## gas-phase dissociative ionization e⁻ + Pt(MeCp)Me2 → PtMe2 + MeCp⁺ + 2 e⁻
B2GP-PLYP-D3(BJ)//ωB97X-D3(BJ) results
remark: not checked against measurements; a ground state's spin is unsure
thermochemical threshold energy at 0 K: 10.28 eV

## NiAl in Pm-3m, substitutional V on the Al sublattice at an anti-phase boundary on (110), shift vector 1/2[1-11], laterally offset from the ideal fault structure
DFT-r2SCAN results
Bader charge of V (on the site nearest the fault plane): 0.96 e
distance from V to its nearest atom (on the site nearest the fault plane): 2.435 Å
Bader charge of V (far from the fault): 1.08 e
distance from V to its nearest atom (far from the fault): 2.444 Å
relaxation volume (far from the fault): 1.0 Å³

## underdense amorphous InGaZnO4 of density 4.75 g/cm³, O atom (bonded to 1 In, 1 Ga and 1 Zn at 1.80 to 2.11 Å), sample 2, generated by quenching, no defect introduced
HSE06 on r²SCAN geometries results
remark: such values missed their lab check; a learned potential made the glass; the sign means little, as η is near 1
quadrupole coupling C_Q of ¹⁷O: 4.40 MHz

## CH* → C* + H* on Al/Sc-terminated Al3Sc(111)
harmonic transition-state theory on RPBE//rev-vdW-DF2 results
log10 of the forward rate constant in s⁻¹ (200 °C): -1.9
log10 of the forward rate constant in s⁻¹ (300 °C): 0.7
log10 of the forward rate constant in s⁻¹ (400 °C): 2.6

## Pca2_1 ZrO2:(Al,Y) with 6.25% Al and 6.25% Y on the cation sublattice and 3.12% charge-compensating V_O on the O sublattice, zero stress, one Zr28Al2Y2O62 special quasirandom structure (SQS)
r²SCAN+rVV10 results
remark: a more distorted form of the stress-free polar phase is lower
mean Bader charge of Al: 2.58 e
mean Bader charge of Zr: 2.68 e
mean Bader charge of Y: 2.23 e
mean Bader charge of O: -1.37 e

## interstitial O in amorphous In-Zn oxide (In:Zn = 1:1), mean over sites
DFT-HSE06 results
remark: a learned potential made the glass; not checked against measurements, and a related check on crystals missed
transition level above valence band (0/-2): 1.41 eV

## gas-phase dissociative electron attachment e⁻ + SiMe3(NH2) → SiMe2(NH2) + CH3⁻
B2GP-PLYP-D3(BJ)//ωB97X-D3(BJ) results
remark: not checked against measurements
thermochemical threshold energy at 0 K: 3.84 eV

## amorphous In-Ga-Zn oxide (In:Ga:Zn = 1:3:2), O atom (bonded to 2 Ga and 1 Zn; 3.11 Å from the defect) at an O vacancy (charge 0; the missing O was bonded to 3 Ga; nearest metals Ga at 1.4 Å, Ga at 1.6 Å, Ga at 3.3 Å, Zn at 3.3 Å and Zn at 3.3 Å)
LAK on r²SCAN geometries results
remark: such values missed their lab check; a learned potential made the glass
quadrupole coupling C_Q of ¹⁷O: 3.76 MHz